| Crystal | Symmetry | System | Functional | Remark | Result |
|---|---|---|---|---|---|
| intermetallic Ti2Co3Ga | P-3m1, trigonal | (10-10) slab, 3.5 Å thick | WC | doubtful | work function φ 3.70 eV |
| intermetallic Sr4Mg3Al | P4/mmm, tetragonal | (110) slab, 14.3 Å thick | r2SCAN+rVV10 | - | density of states N(E) averaged over approximately E_F ± 0.2 eV 0.827 states/eV per atom |
| cobalt silicide Co3Si | P63/mmc, hexagonal | gallium substitutional on silicon, substitution level 1/6 | HSE06 | doubtful: it includes the strain energy of another functional's geometry | substitution energy E_sub -9.22 eV |
| Y6GaSb2 | P-62m | - | PBEsol | - | lowest Γ-point phonon frequency excluding acoustic modes (imaginary reported as negative) 40.39 cm^-1 |